Computed values

Task: estimate the DD-PBE0 on HSE06 geometries result for Bi on Si's site in Si2N2O [Cmc21] (charge 0, spin 1/2, about C1 symmetry, nucleus: Bi with 1 O at 2.10 Å and 3 N at 2.10 to 2.12 Å, part of the defect, 2.1 Å from the atom with the most spin) (remark: the isotropic part lacks core polarization).
Answer: A_iso(²⁰⁹Bi) 20135 MHz and b for ²⁰⁹Bi (A∥ = a + 2b) 84.7 MHz

Q: What does DFT-HSE06 give for a pair made of substitutional Bi and substitutional Te in c-elemental silicon (charge 0, spin 1/2, about C3v symmetry, nucleus: Bi with 3 Si at 2.62 to 2.63 Å and 1 Te at 3.21 Å, part of the defect, 3.99 Å from the atom with the most spin) (remark: probably depends on the cell's size; rough, as it's sensitive to the k-mesh; the isotropic part lacks core polarization)?
A: The A_iso(²⁰⁹Bi) is -60.6 MHz and the b for ²⁰⁹Bi (A∥ = a + 2b) is 3.32 MHz.